First-principles data

We ran PET-OMAD-S (machine-learned potential) on V2IrC [R3m] and found that its bulk modulus B is 276 GPa. When TiTaW4 [Cmmm] is calculated with EAM (force field), the bulk modulus B is 241 GPa. When WFe4 [I4/mmm] is calculated with PBEsol, the bulk modulus B is 238 GPa. We ran BEEF-vdW on ZrRu2Zn [P4/mmm] and found that its bulk modulus B is 173 GPa. When LaCuZnGa2 [I-4m2] is calculated with PBEsol, the bulk modulus B is 90 GPa. When Zr3Ti2Zn [P4/mmm] is calculated with HISS, the bulk modulus B is 108 GPa. We ran PBEsol on Rb4K2OTe2 [I4/mmm] and found that its bulk modulus B is 13 GPa. When Zr6C2B [P-31m] is calculated with MACE-MPA-0 (machine-learned potential), the bulk modulus B is 100 GPa. When W3Rh [Pm-3n] is calculated with PBEsol, the bulk modulus B is 316 GPa. When Sr3PBr3 [Pm-3m] is calculated with PET-OMAD-S+D3(BJ) (machine-learned potential), the bulk modulus B is 39 GPa. We ran SevenNet-0+D3(BJ) (machine-learned potential) on In4Al2AsPSb4 [C2] and found that its bulk modulus B is 50 GPa. We ran HSE06 on TaGeAs [P3212] and found that its bulk modulus B is 161 GPa. When LaPtP [P-6m2] is calculated with PET-OMAD-S (machine-learned potential), the bulk modulus B is 125 GPa. We ran HSE06 on Li2MgZn [Fm-3m] and found that its bulk modulus B is 30 GPa. When YInCu2O4 [R-3m] ((1,1) superlattice) is calculated with PBEsol, the bulk modulus B is 131 GPa. We ran PBEsol on K2Li4BiAs [Pmm2] and found that its bulk modulus B is 18 GPa. When Ti3Ir [Immm] is calculated with PBEsol, the bulk modulus B is 174 GPa. When Sr2Zn3Al [Cm] is calculated with PBEsol, the bulk modulus B is 42 GPa. When TiNiGe [P-62m] is calculated with PET-OMat-S (machine-learned potential), the bulk modulus B is 153 GPa. We ran PET-OMAD-S (machine-learned potential) on ZnCd4Se5 [I-4] and found that its bulk modulus B is 54 GPa. When LiAgZnSiSe4 [I-4] is calculated with HISS+SOC, the bulk modulus B is 50 GPa. We ran HSE06 on TiRu2IrAl2 [Cmmm] and found that its bulk modulus B is 243 GPa. We ran r2SCAN+D3(BJ) on Zr2Sn3S7Se3 [P3m1] and found that its bulk modulus B is 35 GPa. When V3Mn6AlGa2 [Immm] is calculated with SevenNet-0 (machine-learned potential), the bulk modulus B is 161 GPa.